First-principles data

Task: estimate the HSE06 result for an O vacancy near the interface of orthorhombic HfO2(100) on amorphous SiO2 (0.6 Å into the amorphous SiO2 from interface 1, at a site bonded to 1 Hf + 1 Si) (remark: one site in one model; shallow levels aren't counted; the carrier is trapped on other atoms nearby).
Answer: lowest-energy charge state with the Fermi level at the valence-band maximum of orthorhombic HfO2 2 e and lowest-energy charge state with the Fermi level at the conduction-band minimum of orthorhombic HfO2 -2 e